Simulation summary

tetragonal lead titanium oxide (P4mm, no. 99), Ce on the Pb site by HSE → r_min(Ce–O), charge state q = +2 2.25 Å, cerium displacement from the lattice site in the +2 charge state 0.18 Å, r_min(Ce–O), charge state q = +1 2.44 Å, cerium displacement from the lattice site in the +1 charge state 0.02 Å
first intermediate in the aqueous cleavage of the Si-Si bond of SiH3-SiH3 (a cluster model of silicon) by F⁻, 1 further explicit water, etchant at 1 mol/L, associative path; at this point: adduct by B3LYP-D4/C-PCM → Si-Si bond distance (bond to the leaving group) 2.349 Å, Si–F distance to the incoming group 2.023 Å, new bond–leaving group bond angle 82 °